Crystal, System, Method, Remark, Result
InGaZnO₄ in a low-density amorphous state at 5.53 g/cm³, "O atom (bonded to 1 In, 1 Ga and 2 Zn; 3.89 Å from the defect) at an O vacancy (charge +2; the missing O was bonded to 3 In and 1 Zn; nearest metals In at 2.2 Å, In at 2.4 Å, In at 2.8 Å, In at 3.3 Å and Zn at 3.5 Å)", DFT-r2SCAN, such values missed their lab check; a learned potential made the glass; includes a lasting rearrangement of the glass, quadrupole coupling C_Q of ¹⁷O 4.09 MHz; field-gradient asymmetry η 0.56
(101) surface of α-cristobalite SiO₂ with 4.9 fluorine atoms per square nanometer, "etch step (*O)3SiF + H(g) → (*O)2SiHF + *O• (H• breaking the Si-O back bond, from the Si side), 1.63 nm² cell", r2SCAN+rVV10, the saddle may be that of another motion, Si-H distance at the transition state (a bond that the reaction forms) 1.46 Å; Si-O distance at the transition state (a bond that the reaction breaks) 2.83 Å
"HfO₂ (amorphous, 6.7 surface OH per nm²)", "surface Hf atom (bonded to 5 O, and to O of the adsorbate; 2.4 Å below the adsorbate-free surface's top heavy atom) beside intact adsorbed CF3COOH, coverage 0.84 per nm²", r2SCAN on r2SCAN+rVV10 geometries, "one small patch, and a learned potential made the glass; at best metastable, as a reacted form is lower; a bond of the surface opens", "Bader charge of Hf (ground state) 2.65 e; Bader charge of Hf (with the core hole, counting its charge) 2.80 e"
bare Ru(0001), "dicobalt hexacarbonyl tert-butylacetylene adsorbed, 1.01 nm² cell", optB88-vdW//r2SCAN+rVV10, not checked against measurements; the adsorbed molecule has a nearly broken bond, molecular adsorption energy (negative if bound) -5.81 eV